{"compound": "orthorhombic HfZrO4", "space_group": "Pmmn", "method": "MACE-MPA-0 (machine-learned potential)", "volume [Å³ per atom]": 11.5}
{"compound": "rhombohedral ScGa3O6", "space_group": "R3", "method": "WC", "volume [Å³ per atom]": 10.3}